Computed values

r2SCAN+rVV10 predicts that MeNH2 adsorbed on bare Ir(111) (coverage 0.98 per nm², intact) has a minimum N-Ir distance between adsorbate N and surface Ir of 2.15 angstrom, a largest change in C–N bond distance upon adsorption of 0.015 angstrom, a largest change in C–H bond distance upon adsorption of -0.008 angstrom and a largest change in N–H bond distance upon adsorption of 0.006 angstrom.